{"compound": "fluorosilicate glass (SiOF) with 7% F (modelled as Si36F8O68)", "system": "one triplet O2 molecule, at one cell's lowest site, centred 3.2 Å from the nearest atom of the undisturbed glass, closest contact O to F 3.14 Å, at rest", "method": "r2SCAN+rVV10", "remark": "the glass is a bond-switching model; the search can miss sites where the gas takes an electron or reacts", "highest harmonic eigenfrequency of the guest with the glass immobilised [cm^-1]": 1630, "ω_harm of the guest (2nd highest mode, fixed host) [cm^-1]": 80, "rigid-host harmonic frequency ω of guest mode 3 (in descending order of frequency) [cm^-1]": 50, "4th highest harmonic vibrational wavenumber of the guest in the rigid glass [cm^-1]": 50}
{"compound": "cuprite (Cu2O)", "system": "Cu vacancy (VCu), q = -1", "method": "r²SCAN", "O Bader charge (mean of 2 atoms, 1.6 Å from defect centre) [e]": -1.04, "Cu Bader charge (mean of 6 atoms, 2.9 Å from defect centre) [e]": 0.53, "Cu Bader charge (mean of 6 atoms, 3.0 Å from defect centre) [e]": 0.57, "O Bader charge (mean of 2 atoms, 3.5 Å from defect centre) [e]": -1.10}
{"compound": "SiBr⁺ + H + 2e⁻ channel in electron ionization of gaseous SiHBr", "method": "ωB97M-V//ωB97X-D3(BJ)", "remark": "not checked against measurements", "thermochemical reaction threshold ΔE(0 K) [eV]": 10.22}
{"compound": "zinc-blende Si0.5Ge0.5", "system": "interstitial Si (Si_i), atomically ordered alloy, defect with charge q = 0", "method": "r²SCAN", "remark": "such values missed their lab check; one k-point can split like atoms by about 0.3 eV", "initial-state ΔBE(Ge 2p) vs. defect-free crystal (single atom at r = 1.4 Å from defect center) [eV]": 0.11, "initial-state ΔBE(Ge 2p) vs. defect-free crystal (single atom at r = 2.8 Å from defect center) [eV]": 0.37, "initial-state contribution to the Ge 2p XPS binding-energy shift from the pristine crystal, averaged over 2 atoms 3.1 Å from the defect centre [eV]": -0.15, "initial-state ΔBE(Ge 2p) vs. defect-free crystal (single atom at r = 4.2 Å from defect center) [eV]": 0.05, "initial-state ΔBE(Ge 2p) vs. defect-free crystal (single atom at r = 4.3 Å from defect center) [eV]": 0.02, "initial-state ΔBE(Ge 2p) vs. defect-free crystal (single atom at r = 4.7 Å from defect center) [eV]": 0.05}
{"compound": "diamond-cubic Ge", "space_group": "Fd-3m", "system": "substitutional O dopant (OGe), at the measured lattice, charge -2, atom: Ge with 4 Ge at 2.48 to 3.19 Å and 1 O at 3.01 Å, 2.0 Å from the defect", "method": "r2SCAN ΔSCF", "remark": "such values missed their lab check; one k-point can split like atoms by about 0.3 eV; it made Ge-O's shifts about four times too small", "Ge 2p binding energy shift with respect to the pristine bulk [eV]": -1.18}
{"compound": "reaction Al(iPr-amd)(CH3)2* → Al(iPr-amd)(CH3)* + CH3* on Al/Co-terminated CoAl(110)", "system": "iPr-amd: N,N'-diisopropylacetamidinate", "method": "optB88-vdW//rev-vdW-DF2", "remark": "the same calculation in rev-vdW-DF2 missed its lab check", "ETS − EIS, with the adsorbed reactant as initial state [eV]": 0.13, "ETS relative to the gas-phase reactant [eV]": -1.28}
{"compound": "amorphous HfO2 film surface with an areal OH density of 6.7/nm²", "system": "reaction O-H* + HfCp(NMe2)3 → O-Hf(C5H5)(NMe2)2* + HNMe2 (HfCp(NMe2)3 = (cyclopentadienyl)tris(dimethylamido)hafnium) at a full inhibitor layer of pivalic acid (bound by tBuCOOH + OH* → C5H9O2* + H2O; 3.3 per nm²), less one molecule per cell,, 1.19 nm² slab cell, gas phase at 10 Pa", "method": "transition-state theory on r2SCAN+rVV10", "remark": "not checked against measurements; one patch of a glass that a learned potential made; with estimated vibrations", "log10 A (s⁻¹), reaction from the adsorbed state, 250 °C": 8.1, "log k (base 10, k in s⁻¹) for the surface reaction from the adsorbed state at 250 °C": -12.7}
{"compound": "benzene adsorbed on Si(100)-(2×1), with one H on each dimer atom", "system": "associative (non-dissociative) adsorption at 0.85 nm⁻²", "method": "ωB97M-V//r2SCAN+rVV10", "remark": "not checked against measurements", "E_ads (negative for stable adsorption) [eV]": -0.34}
{"compound": "TiBr4 adsorbed on Ru(0001), with a quarter layer of O in hcp hollows (2×2)", "system": "coverage 0.99 per nm², reacted: split into TiBr3 (on O and Ru) and Br (on Ru), 1 Br-Ti bond opened", "method": "vdW-DF2", "remark": "not checked against measurements; other products may be lower", "reactive adsorption energy E_ads vs. gas-phase adsorbate (more negative = stronger binding) [eV]": -1.98}
{"compound": "NH3 on the bare GaAs(110) surface", "system": "associative (non-dissociative) adsorption at 0.74 nm⁻²", "method": "RPA+rSE@PBEsol//r2SCAN+rVV10", "remark": "this method missed its lab check", "E_ads (negative for stable adsorption) [eV]": -1.28}
{"compound": "Al2PtHf6", "space_group": "P-62m", "system": "after r2SCAN structural relaxation", "method": "HSE", "Sharvin conductance per unit area through the (0001) plane [×10¹⁵ S/m²]": 0.903, "Sharvin conductance per unit area through the (10-10) plane [×10¹⁵ S/m²]": 0.205, "Sharvin conductance per unit area through the (11-20) plane [×10¹⁵ S/m²]": 0.206, "Sharvin conductance per unit area through the (10-11) plane [×10¹⁵ S/m²]": 0.817}
{"compound": "reaction CO* → C* + O* on Al-terminated θ-CuAl2(001) precovered with 10.9 O per nm²", "system": "surface cell area 1.46 nm²", "method": "RPBE//rev-vdW-DF2", "remark": "the surface itself rearranges; the layer rearranges into a higher form than its reference, and a lower one may exist; an adsorbed state may be short-lived; the layer has a lower arrangement that the search missed; the saddle has no imaginary mode on a rigid slab; may include a further rebuilding of the surface; the saddle is mainly another motion than the bond's breaking", "ETS − EIS, with the adsorbed reactant as initial state [eV]": 0.63}
{"compound": "gaseous Hf(NCO)2", "system": "name: bis(isocyanato)hafnium", "method": "ωB97X-D3(BJ)", "Hirshfeld partial charge on hafnium [e]": 0.59, "Hirshfeld charge on each isocyanato ligand [e]": -0.30}
{"compound": "the gas-phase reaction CuI → Cu + I", "method": "r2SCAN+rVV10//PBE0-D3(BJ)", "remark": "not checked against measurements", "298 K enthalpy of reaction [kJ mol⁻¹]": 279.4}
{"compound": "ZrSi2", "space_group": "Cmcm", "system": "(131) surface, outer planes as cut: Si2/ZrSi/Si/Zr at depths of 0.0/0.2/2.1/2.2 Å, axes: 3.7 × 14.8 × 3.7 Å", "experiment": "ZrSi2 (Cmcm): work function 3.9 eV", "method": "rev-vdW-DF2", "remark": "not checked against measurements", "work function Φ [eV]": 4.34}
{"compound": "adsorbate-free Cu(100) surface", "system": "ordered monolayer of the phosphonic acid C8H19O3P (R-PO(OH)2 → RPO3* + H2, R = octyl), 2-molecule cell, 5.26 molecules/nm²", "method": "optB88-vdW on rev-vdW-DF2 geometries", "remark": "not checked against measurements; noisy by about 0.05 eV", "substrate work function before coating [eV]": 4.84}